First-principles data

oxygen vacancy (V_O) in amorphous InGaZnO₄ quenched at 3 K/ps (S5 (168-atom structural model)) was studied in r²SCAN + transition-state theory (remark: a learned potential made the glass; not checked against measurements), where its E_a of defect diffusion in charge state +2, 100–400 °C equals 1.62 eV and its log10 of the diffusion pre-exponential factor D_0 in cm²/s, charge state +2, 100 to 400 °C equals -0.8.